Within r²SCAN+rVV10, C12Cl8N4S2 (space group C2/m) is found to have a computed band gap E_g of 0.2 eV. Within MACE-MPA-0 (machine-learned potential), Ta₂Mo₄C₃ (space group C2/m, No. 12) (-2.4% biaxial strain in the (001) plane) is found to have an atomic volume of 13 Å3/atom. YBrClI (space group P1̄, No. 2) (-1% uniaxial strain along [010]) was studied in r²SCAN+D3(BJ), where its lattice parameter a equals 7.942 Å, its unit cell dimension b equals 7.877 Å, its lattice constant c equals 7.976 Å, its ρ equals 4.509 g/cm³, its mean nearest-neighbour distance equals 2.844 Å and its shortest Cl–X distance (X in the first shell) equals 2.694 Å. Within evGW0@r²SCAN, Cd₃Zn₂Se₃Te₂ (space group Cm, No. 8) is found to have a computed minimum vertical band gap of 1.578 eV.